When rhombohedral BiSb3Te6 (R3m, No. 160) is calculated with r2SCAN+D4, the volume is 33.7 Å³ per atom.

We ran r2SCAN on monoclinic MgZr7TaAl2Pb4N4 (Pm, No. 6) and found that its net moment is 0.00 μB per atom.

We ran r2SCAN on monoclinic B2Se3 (Cc, No. 9) and found that its volume is 17.1 Å³ per atom.

We ran BEEF-vdW, with faces that a learned potential relaxed and DFT didn't on monoclinic Gd2O3 (P2_1/m, No. 11) and found that its formation energy of a 5 nm particle, from slabs that a learned potential relaxed and DFT didn't is -3.273 eV per atom.

We ran r2SCAN on the (001) triclinic AgBi2TaTe2O10 surface (P-1, No. 2) and found that its ionization potential is 5.05 eV.

When orthorhombic AgMnVO4 (Pnma, No. 62) is calculated with r2SCAN+U+rVV10, the volume is 12.3 Å³ per atom.

We ran r2SCAN on hexagonal KW4N6 (P-6m2, No. 187) and found that its volume is 12.7 Å³ per atom.

We ran r2SCAN+rVV10 on monoclinic CsKSiAs2 (C2/m, No. 12) and found that its energy of formation is -0.59 eV per atom.